We ran r²SCAN+rVV10 on HgF2·H2O (Cm) and found that its net spin moment is 0.0 μB/atom. We ran HSE06 on CsSb(OH)4 (C2) and found that its net spin moment is 0.0 μB/atom. We ran r²SCAN+rVV10 on RbAgSe (Pnma) and found that its net spin moment is 0.0 μB/atom. We ran r2SCAN on Mg4Zn3 (P6/mmm) and found that its net spin moment is 0.0 μB/atom. We ran r2SCAN on MgSc6S8 (P6_3mc) and found that its net spin moment is 0.0 μB/atom. When Mg2BeC (P63/mmc) is calculated with r2SCAN, the net spin moment is 0.0 μB/atom. When ScSn4 (Cmmm) is calculated with r2SCAN, the net spin moment is 0.0 μB/atom. When ScBi3 (R-3m) is calculated with r²SCAN+rVV10, the net spin moment is 0.0 μB/atom. We ran r2SCAN on Ir2Al3 (P-3m1) and found that its net spin moment is 0.0 μB/atom. When Ca2PbMoO6 (Pc) is calculated with r2SCAN, the net spin moment is 0.0 μB/atom. When Rb3TlF4 (Pm-3m) is calculated with r2SCAN, the net spin moment is 0.0 μB/atom. We ran r²SCAN+rVV10 on RbHIBr (R3m) and found that its net spin moment is 0.0 μB/atom.